FrRb2SiF7 in P4/mbm; r2SCAN; energy above the ground-state hull: 0.0 meV/atom; ρ: 4.76 g/cm3; SOC-corrected formation energy: -3.312 eV per atom
rhombohedral Ti6ZnC in R-3, No. 148; r2SCAN; occupation n_3d per Ti atom: 2.9; EF-referenced center of mass of the occupied Ti 3d partial DOS: -1.36 eV; occupation n_3d per Zn atom: 9.9; EF-referenced center of mass of the occupied Zn 3d partial DOS: -6.88 eV; occupation n_2p per C atom: 3.4; EF-referenced center of mass of the occupied C 2p partial DOS: -3.79 eV
orthorhombic K3FeAs2 in Ibam, No. 72; r2SCAN+rVV10; occupation n_4p per As atom: 4.5; barycentre of the filled part of the As 4p band referenced to the valence band edge Ev: -1.80 eV
triclinic C10H21ClCuN3Si in P-1, No. 2; r2SCAN+rVV10; energy separation between the two highest valence bands: 0.01 eV
hexagonal LaCu2Sn in P63/mmc, No. 194; r2SCAN; 450 nm reflectance: 49 %; 550 nm reflectance: 51 %; 633 nm reflectance: 50 %; 650 nm reflectance: 50 %
rhombohedral Na2AgSbCl6 in R3, No. 146; r2SCAN+rVV10; barycentre of the filled part of the Cl 3p band referenced to the valence band edge Ev: -2.89 eV
orthorhombic Zr2RhPd5 in Pbam, No. 55; r2SCAN; colour parameter L*: 83; CIELAB a*: -1; CIE b*: -2; CIELAB chroma C*: 2
NiPS in P213; r2SCAN; shear modulus: 69.6 GPa; Young's modulus E: 175 GPa; Poisson ratio (ν): 0.26; ρ: 4.75 g/cm3; bulk modulus: 120 GPa; universal anisotropy: 0.04
AlB2-type chromium diboride; r2SCAN; Im ε_inter at ħω = 3 eV: 12; Im ε_inter at ħω = 5 eV: 8.5
HfZrCS in P63mc; r2SCAN; absorption cross section per unit volume of a small sphere in water from 400 to 700 nm: 22 μm²/μm³; absorption cross section per unit volume of a small sphere in water from 700 to 1350 nm: 5.5 μm²/μm³
tetragonal Ca2IrInC in P4/mmm, No. 123; r2SCAN; real part of the dielectric function at 633 nm: -1.3; imaginary part of the dielectric function at 633 nm: 16
NaU(SO4)2·H2O in P3221; r2SCAN+U; energy above the ground-state hull: 14 meV/atom; ρ: 4.21 g/cm3